DFT results

double perovskite NaLa$_2$TaO$_6$, (010) in-plane biaxial strain of -2.4%, no out-of-plane cell relaxation; DFT-PBEsol; energy relative to the unstrained cell 12.61 meV/atom; mean in-plane stress, positive in tension -6.600 GPa